First-principles data

HSE06 run on LiInTe2 (space group P-3m1) finished: C13 = 16.40 GPa, C33 = 51.40 GPa, C44 = 8.25 GPa, ν (Hill average) = 0.323, longitudinal wave velocity of the polycrystalline aggregate = 3.027 km/s, vt (polycrystal) = 1.546 km/s